DFT results

Cd2PtPuO6 in C2/m by r2SCAN+U → theoretical band gap with spin-orbit coupling 0.00 eV
Pd14SnTe in P4/mmm by r²SCAN → theoretical band gap with spin-orbit coupling 0.00 eV
Sr2SnBiN in P4/mmm by HSE06 → theoretical band gap with spin-orbit coupling 0.00 eV
Y2AuZn2 in C2/m by r²SCAN → theoretical band gap with spin-orbit coupling 0.00 eV
La3Mg3Ir2In in P-62m by r²SCAN → theoretical band gap with spin-orbit coupling 0.00 eV
Ag3In2SbSe6 in P-3m1 by HSE06 → theoretical band gap with spin-orbit coupling 0.00 eV
HfRuRhGa in F-43m by HSE06 → theoretical band gap with spin-orbit coupling 0.00 eV
Cm(HF)(BF4)2F in P21/m by r²SCAN → theoretical band gap with spin-orbit coupling 3.98 eV